First-principles data

NiPtSi in F$\bar{4}$3m, #216 | LDA | average DOS within approximately ±0.2 eV of the Fermi level: 0.582 states/eV per atom | mean carrier speed at the Fermi energy: 6.895 10⁵ m/s
TiSe in P63/mmc | PBEsol | ρ$_{calc}$: 6.381 g/cm³ | ⟨d$_{NN}$⟩: 2.572 Å | unit-cell edge length a: 3.358 Å | lattice parameter c: 6.760 Å | mean distance d$_{avg}$ of the 6 nearest atoms from the Se site: 2.572 Å; vs experiment: a = 3.572, c = 6.205 Å (NiAs type)
TlCuF$_4$ in R$\bar{3}$m, #166 | PBEsol | atomic volume: 12.9 Å³/atom
Pb$_2$AuZr in P4/nmm, #129 | EAM (force field) (remark: doubtful: it relaxed to a cell whose proportions differ from the given one's by over 8%) | stiffness matrix element C44: 15.02 GPa
CdNb in Pmma, #51, under biaxial strain of +0.5% in the (001) plane | PBEsol | atomic volume: 18.6 Å³/atom
Ni$_4$CoFe$_5$ in P2/m, #10 | MEAM (force field) | atomic volume: 11.5 Å³/atom
W$_2$SeTe$_3$ in P3m1, #156 | rev-vdW-DF2 | atomic volume: 24.2 Å³/atom
NbTaP$_2$ in C2/m, #12 | rSCAN | average DOS within approximately ±0.2 eV of the Fermi level: 0.591 states/eV per atom
GaBNP in P3m1, #156 | PET-MAD-S 1.6+D3(BJ) (machine-learned potential) | atomic volume: 11.6 Å³/atom
Bi$_2$Te$_2$S, nanosheet | PET-OMat-S (machine-learned potential) (remark: without LO-TO splitting) | highest optical phonon frequency at Γ: 225 cm^-1
SnPbPd$_5$ in R3m, #160 | PBEsol (remark: doubtful: it includes the strain energy of another functional's geometry) | ΔE$_f$: -0.18 eV/atom
Al2NP in R3m | r²SCAN | lowest zone-center optical phonon frequency (negative if imaginary): 161.4 cm^-1